Relaxed structures from a DFT study of the reaction H* + H* → H2(g) (recombinative desorption) at two top atoms that face each other across a trough (Ga-H and Sb-H) on otherwise clean GaSb(110)

They can include metastable forms and reference structures, such as a clean host or a free molecule. Learned potentials proposed many of the starting structures, and made any amorphous part.

A slab (Ga30H14Sb30), relaxed in r2SCAN+rVV10 with the first 24 atoms held:
74
Lattice="12.9505 0 0 0 12.2098 0 0 0 25" pbc="T T F"
H 2.158 3.586 6
H 6.475 3.586 6
H 10.792 3.586 6
H 2.158 9.691 6
H 6.475 9.691 6
H 10.792 9.691 6
H 0 0.906 6.123
H 4.317 0.906 6.123
H 8.634 0.906 6.123
H 0 7.011 6.123
H 4.317 7.011 6.123
H 8.634 7.011 6.123
Ga 0 0 7.404
Ga 4.317 0 7.404
Ga 8.634 0 7.404
Sb 2.158 4.579 7.404
Sb 6.475 4.579 7.404
Sb 10.792 4.579 7.404
Ga 0 6.105 7.404
Ga 4.317 6.105 7.404
Ga 8.634 6.105 7.404
Sb 2.158 10.684 7.404
Sb 6.475 10.684 7.404
Sb 10.792 10.684 7.404
Ga 2.157 2.979 9.525
Ga 6.483 2.979 9.521
Ga 10.786 2.977 9.522
Ga 2.165 9.057 9.49
Ga 6.467 9.072 9.515
Ga 10.794 9.071 9.515
Sb 8.634 1.444 9.576
Sb 4.319 1.457 9.569
Sb 12.948 1.453 9.57
Sb 0 7.543 9.585
Sb 4.318 7.535 9.587
Sb 8.632 7.556 9.576
Sb 2.164 4.473 11.721
Sb 6.486 4.487 11.702
Sb 10.778 4.489 11.707
Ga 0 6.003 11.722
Ga 4.324 6.011 11.733
Ga 8.629 6.036 11.718
Sb 2.163 10.586 11.655
Sb 6.477 10.573 11.711
Sb 10.785 10.574 11.711
Ga 4.329 12.113 11.687
Ga 8.629 12.114 11.707
Ga 12.942 12.101 11.684
Sb 0.002 1.509 13.79
Sb 4.338 1.526 13.794
Sb 8.611 1.466 13.844
Ga 2.21 8.972 13.754
Ga 10.767 3.012 13.927
Sb 4.337 7.443 13.928
Sb 12.944 7.534 13.893
Sb 8.616 7.556 13.898
Ga 6.419 9.068 13.915
Ga 10.789 9.083 13.925
Ga 2.167 3.066 14.001
Ga 6.492 3.084 13.969
Ga 8.623 11.686 15.531
Ga 4.57 11.818 15.518
Ga 12.718 11.801 15.51
Ga 0.035 5.511 15.585
Ga 8.593 5.529 15.583
Sb 2.17 10.701 15.82
Ga 4.312 5.922 16.115
Sb 2.208 4.28 16.328
Sb 6.421 4.286 16.308
Sb 10.785 4.255 16.28
Sb 6.515 10.324 16.319
Sb 10.746 10.342 16.319
H 2.171 9.646 17.154
H 4.305 6.935 17.309
